r²SCAN run on FeHfTe (space group F-43m), (110) surface, no spin finished: electron work function = 3.58 eV
r²SCAN run on AuAg32Li7F40 (space group #75) finished: heat of formation = -1.47 eV/atom
r²SCAN run on GaAg5 (space group #189) finished: theoretical density = 9.90 g/cm³, E_coh = 2.86 eV/atom, density of states at the Fermi level = 0.237 per eV per atom
HSE06 run on bixbyite lanthanum sesquioxide finished: calculated lowest direct bandgap = 5.11 eV, theoretical density = 5.93 g/cm³, ΔE vs. competing phases = -484 meV atom⁻¹; vs observed: density 5.898 g/cm³ (cubic); La2O3 (C-form, Ia-3): optical gap 5.6 eV (film, onset of strong absorption, UV absorption edge)
r2SCAN+rVV10 run on Sc9Cu5Tl4S18(10-10) (space group #157) finished: E_surf = 0.83 J/m²
r²SCAN run on AlZn2O3F (space group #76) finished: theoretical density = 5.12 g/cm³, ΔE vs. competing phases = 55 meV atom⁻¹, E_coh = 4.70 eV/atom
r2SCAN+rVV10 run on Ga2VO8As (space group #154) finished: magnetization M = 0.00 μ_B/atom
r²SCAN run on half-Heusler CoMnSb (space group #216) finished: largest local moment = 3.68 Bohr magnetons, saturation magnetisation μ_0M_s = 0.73 T, modulus of the electron spin polarization P(EF) = 68 %, E(lowest non-FM order) − E(FM) = 9 meV per magnetic atom; vs observed: saturation moment per atom 1.33 μB (C1b)
HSE06 run on GaSiO3 (space group #162) finished: calculated energy gap = 5.44 eV
r²SCAN run on Ca3Re5O20 (space group I-4) finished: volume = 14.4 Å^3/atom
r2SCAN, against HSE06's band edges run on wurtzite beryllium telluride, substitutional Sb on the Te site finished: acceptor transition level of the dopant relative to the valence-band maximum = 0.28 eV, min(ET − EV, EC − ET) for the deepest defect level = 0.28 eV
r²SCAN run on Bi2PbCaTe5(10-13) (space group #156) finished: E_surf = 0.10 J/m²
r²SCAN run on spinel MgGa2O4 (space group Fd-3m) finished: calculated lowest direct bandgap = 4.11 eV
r²SCAN run on ZnPt50RuNi26 (space group #143) finished: volume = 14.1 Å^3/atom
r2SCAN, at 300 K with vibrations run on Zr3MgCeN6 (space group #11) finished: r2SCAN volume at 300 K including vibrational effects = 12.70 Å^3/atom
r²SCAN run on Al44MgThSi14 (space group #83) finished: heat of formation = 0.15 eV/atom